Compound; Symmetry; Case; Method; Result
BaAgP; #194; -; r²SCAN+rVV10; formation energy -0.89 eV/atom
EuNiGe2(110) surface; #63; Eu termination above Ge; r2SCAN; γ_surf 1.07 J m⁻²
RhIn2; #123; neutral V(Rh) center, Rh-rich; r2SCAN; "unrelaxed defect formation energy 1.43 eV; ΔM_net 0.0 μB"
chalcopyrite CdGeAs2; -; Al(Ge) center; r²SCAN+rVV10 with HSE06 band edges; "(-/0) defect level above the top of the valence band 0.01 eV; (-/0) defect level below the bottom of the conduction band 0.51 eV"
CoC4N2H4Cl2(010) surface; #65; 2 H termination above Cl, from the bulk band edges; HSE06; electron affinity χ 3.69 eV
Ti3Rh5(010) surface; #55; a half layer of TiRh termination above Rh; r2SCAN; γ_surf 2.41 J m⁻²
Ag2CdSnSe2S2; #42; neutral V(Cd) center, Cd-rich; r²SCAN+rVV10; "unrelaxed defect formation energy 3.07 eV; ΔM_net 0.0 μB"
BaSr4Au2O8; I4/mmm; self-trapped electron; r2SCAN; "self-trapping energy 0.25 eV; level position below the CBM 1.28 eV; lattice deformation energy 1.03 eV; hopping activation energy E_a 0.25 eV"